Computed values

transition-state theory on rev-vdW-DF2//r2SCAN+rVV10 predicts that the reaction [C7H5O2]* + MoCl5 → Cl* + [C7H5O2]MoCl4* at a full inhibitor layer of benzoic acid (bound by PhCOOH → C7H5O2* + ½ H2; 2.0 per nm²) on clean W(110) (surface cell area 1.48 nm², p = 10 Pa) (remark: not checked against measurements; from a constrained structure, not a true saddle; with estimated vibrations) has an Arrhenius activation energy of the reaction from the adsorbed state at 400 °C of 0.60 eV, a decadic logarithm of the rate coefficient in s⁻¹ for reaction out of the adsorbed state at 400 °C of 8.7, a base-10 logarithm of the reverse rate coefficient in s⁻¹ at 400 °C of 9.0 and a log10 of the site-normalised forward rate (s⁻¹) at 400 °C, reverse step neglected of 4.0. transition-state theory on rev-vdW-DF2//r2SCAN+rVV10 predicts that the reaction Si-H* + Ru(EtCp)2 → Si-Ru(EtCp)* + EtCpH (Ru(EtCp)2 = bis(ethylcyclopentadienyl)ruthenium) at a full inhibitor layer of butanethiol (bound by BuSH + NH2* → C4H9S* + NH3; 3.4 per nm²), less one molecule per cell, on silicon (100)-(2×1) surface in which every dimer carries one NH2 group and one hydrogen atom (NH2 always on the same side of the row) (surface cell area 1.18 nm², p = 10 Pa) (remark: not checked against measurements; its electronic state is in doubt; the separated products may be too high; with estimated vibrations) has a −kB d ln k_des/d(1/T) of the gaseous product at 250 °C of 1.16 eV and a log10 of the desorption rate constant of the gaseous product in s⁻¹ at 250 °C of 9.8. r2SCAN+rVV10 gives the reaction [C4H9S]* + Ru(tmm)(CO)3 → [C4H9S]Ru(tmm)(CO)2* + CO (Ru(tmm)(CO)3 = tricarbonyl(trimethylenemethane)ruthenium) at a full inhibitor layer of butanethiol (bound by BuSH → C4H9S* + H*; 0.8 per nm²) on bare amorphous HfO2 (1.19 nm² cell) (remark: an unconfirmed saddle; one patch of a glass that a learned potential made) a Ru–S distance between the reacting atoms in the transition state of 3.27 Å and a Ru–C distance between the reacting atoms in the transition state of 2.72 Å. transition-state theory on optB88-vdW//r2SCAN+rVV10 predicts that the reaction MoCp2H2 → MoH(C5H5)2* + H* (MoCp2H2 = bis(cyclopentadienyl)dihydridomolybdenum) on Mo native oxide, modeled as a-MoO3 with 4.1 OH/nm² (surface cell area 1.46 nm², p = 10 Pa) (remark: r2SCAN+rVV10 missed its lab check on sticking probabilities; one patch of a glass that a learned potential made; the path was followed in a higher electronic state; the product can fall back, so it assumes a further step that takes 1 s) has a log10(r_net / s⁻¹) per site at 150 °C, competing reactions neglected of -11.3, a log10(r_net / s⁻¹) per site at 250 °C, competing reactions neglected of -9.1, a log10(r_net / s⁻¹) per site at 350 °C, competing reactions neglected of -7.8 and a log10(r_net / s⁻¹) per site at 450 °C, competing reactions neglected of -8.3. RPBE//r2SCAN+rVV10 predicts that the reaction C5H7O2* + H2 → Hacac + H* at a full inhibitor layer of acetylacetone (enol) (bound by Hacac → C5H7O2* + ½ H2; 2.7 per nm²) on clean Co(0001) (1.47 nm² supercell) (remark: r2SCAN+rVV10 missed its lab check on layers' densities and losses) has an activation barrier relative to the adsorbed state of 1.29 eV, an apparent activation energy relative to the separated reactants of 1.36 eV and an overall reaction energy, separated reactants to separated products of -1.79 eV. RPBE//r2SCAN+rVV10 gives tetrakis(dimethylamido)hafnium adsorbed on Ru(0001) with 1 ML of H in fcc hollow sites (1.01 nm² supercell) (remark: not checked against measurements) an energy of molecular adsorption, with negative values meaning bound of 1.31 eV. transition-state theory on optB88-vdW//r2SCAN+rVV10 gives bis(N,N'-diisopropylacetamidinato)manganese adsorbed on amorphous SiO2 with 4.1×10¹⁴ OH/cm² (surface cell area 1.45 nm², p = 10 Pa) (remark: not checked against measurements; one patch of a glass that a learned potential made; the slab has a lower form) a log10 θeq of the intact molecule at 250 °C, neglecting reactions of 0.0. r2SCAN+rVV10 gives the reaction Ru(chd)(CO)2* + H2 → RuH(chd)(CO)2* + H* (with that H on an atom that held the fragment) on TiN(111), with a full layer of O in the places of the next N, and H on one O in three, carrying the product of Ru(chd)(CO)3 → Ru(chd)(CO)2* + CO (0.93 nm² cell) (remark: not checked against measurements) an activation barrier relative to the adsorbed state of 0.57 eV, an apparent activation energy relative to the separated reactants of 0.46 eV and a max ΔE‡ from a minimum on the path of 0.67 eV. transition-state theory on r2SCAN+rVV10 gives tetrakis(dimethylamido)hafnium adsorbed on a full inhibitor layer of pinacolborane (bound by HBpin + H* → BC6H12O2* + H2; 1.7 per nm²), less one molecule per cell, on amorphous Si3N4 with surface densities of 4.3 NH2 and 4.3 NH per nm² (surface cell area 1.16 nm², p = 10 Pa) (remark: not checked against measurements; crowded by its periodic images; one patch of a glass that a learned potential made; the slab has a lower form; with estimated vibrations) a log10 θeq of the intact molecule at 250 °C, neglecting reactions of -8.8. r2SCAN+rVV10 gives the reaction Hf(NMe2)4 → Hf(NMe2)3* + NMe2* (with further changes of bonds; Hf(NMe2)4 = tetrakis(dimethylamido)hafnium) on clean NiSi(010) (Pnma setting, b the shortest axis) (1.13 nm² supercell) (remark: this method missed its lab check on barriers; a lower path may exist; crowded by its periodic images; other bonds change too; the slab has a lower form) an activation barrier relative to the adsorbed state of 1.02 eV and an apparent activation energy relative to the separated reactants of -2.64 eV. transition-state theory on optB88-vdW//r2SCAN+rVV10 gives the reaction C4H10O3P* + H2O → BuPO3H2 + OH* at a full inhibitor layer of butylphosphonic acid (bound by BuPO3H2 → PC4H10O3* + H*; 3.8 per nm²) on bare TiSi2(001) in the C54 phase (surface cell area 1.57 nm², p = 10 Pa) (remark: r2SCAN+rVV10 missed its lab check on layers' densities and losses; includes a rearrangement of the surface; the loss may only thin the layer; the saddle may be that of another motion; the slab has a lower form) a log10(r_net / s⁻¹) per site at 150 °C, competing reactions neglected of -26.6, a log10(r_net / s⁻¹) per site at 250 °C, competing reactions neglected of -19.8, a log10(r_net / s⁻¹) per site at 350 °C, competing reactions neglected of -15.2 and a log10(r_net / s⁻¹) per site at 450 °C, competing reactions neglected of -11.9. rev-vdW-DF2//r2SCAN+rVV10 predicts that the reaction C4H12NSi* → CH3* + C3H9NSi* at a full inhibitor layer of bis(dimethylamino)dimethylsilane (bound by SiMe2(NMe2)2 → SiC4H12N* + C2H6N*; 1.3 per nm²) on distorted cubic TaN(100), bare (1.54 nm² supercell) (remark: r2SCAN+rVV10 missed its lab check on layers' densities and losses; a structure isn't fully relaxed; its electronic state is in doubt; the ideal slab's distortion is peculiar to this cell) has an activation barrier of 1.47 eV. transition-state theory on rev-vdW-DF2//r2SCAN+rVV10 predicts that the reaction MoOCl3* + H2 → MoHOCl2* + HCl on NH2/NH3-terminated AlN(0001) (75%/25% of top-layer Al sites) after N-H* + MoOCl4 → N-MoOCl3* + HCl (surface cell area 1.00 nm², p = 10 Pa) (remark: not checked against measurements; the polar slab has an unscreened field; the precursor's own reaction is doubtful) has a log10(r_net / s⁻¹) per site at 150 °C, competing reactions neglected of -7.5, a log10(r_net / s⁻¹) per site at 250 °C, competing reactions neglected of -5.5, a log10(r_net / s⁻¹) per site at 350 °C, competing reactions neglected of -4.1 and a log10(r_net / s⁻¹) per site at 450 °C, competing reactions neglected of -3.1. transition-state theory on r2SCAN+rVV10 gives the reaction Ru(tmm)(CO)3 → Ru(tmm)(CO)2* + CO* (Ru(tmm)(CO)3 = tricarbonyl(trimethylenemethane)ruthenium) at a full inhibitor layer of aniline (bound by aniline → C6H6N* + ½ H2; 3.9 per nm²), less one molecule per cell, on clean Cu(100) (surface cell area 1.01 nm², p = 10 Pa) (remark: not checked against measurements; from a constrained structure, not a true saddle; the inhibitors move aside, over an unknown barrier; the product can fall back, so it assumes a further step that takes 1 s; the top may be a constrained point on the way into the layer; with estimated vibrations) a log10(r_net / s⁻¹) per site at 150 °C, competing reactions neglected of -11.0, a log10(r_net / s⁻¹) per site at 250 °C, competing reactions neglected of -11.4 and a log10(r_net / s⁻¹) per site at 350 °C, competing reactions neglected of -11.6. transition-state theory on r2SCAN+rVV10 (no better than guessing on published processes) gives the initial uptake of (1-ethyl-1,4-cyclohexadiene)(ethylbenzene)ruthenium with no inhibitor on bare Ru(0001) versus amorphous SiO2 with 4.1 Si-CH3 per nm² (precursor pressure at the surface 10 Pa) (remark: this method missed its lab check on sticking probabilities; first steps on ideal surfaces, not a film's selectivity; one patch of a glass that a learned potential made; the slab may have a lower form; this approach missed its lab check on selectivity; uptake on Ru(0001) may be too high; uptake on methylated SiO2 is rough) a log10 of the uptake rate on Ru(0001) over that on methylated SiO2 (150 °C) of 35.7, a log10 of the uptake rate on Ru(0001) over that on methylated SiO2 (250 °C) of 30.4 and a log10 of the uptake rate on Ru(0001) over that on methylated SiO2 (350 °C) of 26.8. r2SCAN+rVV10 predicts that the reaction Ge-H* + B2H6 → Ge-B2H5* + H2 on Si0.5Ge0.5(100)-(2×1), with one H on each dimer atom (1.22 nm² cell) (remark: this method missed its lab check on barriers; one random arrangement of the alloy; other bonds change too) has an activation barrier relative to the adsorbed state of 1.26 eV and an apparent activation energy relative to the separated reactants of 1.06 eV. optB88-vdW//r2SCAN+rVV10 predicts that MoO2Cl2 adsorbed on a full inhibitor layer of pinacolborane (bound by HBpin → BC6H12O2* + ½ H2; 2.6 per nm²) on clean Mo(110) (1.54 nm² supercell) (remark: not checked against measurements; its electronic state is in doubt; the adsorbed precursor is ionized, so this holds only at about one per cell) has an energy of molecular adsorption, with negative values meaning bound of -1.12 eV. ωB97M-V//r2SCAN+rVV10 predicts that the reaction O-H* + Hf(NMe2)4 → O-Hf(NMe2)3* + HNMe2 (Hf(NMe2)4 = tetrakis(dimethylamido)hafnium) on hydroxylated (0001) surface of hexagonal La2O3 with 10.0 OH groups per nm² (1.20 nm² supercell) (remark: r2SCAN+rVV10 missed its lab check on barriers; a lower path may exist; includes a rearrangement of the surface; other bonds change too; the slab has a lower form; the surface has many forms, and lower ones may exist) has an activation barrier relative to the adsorbed state of 0.50 eV.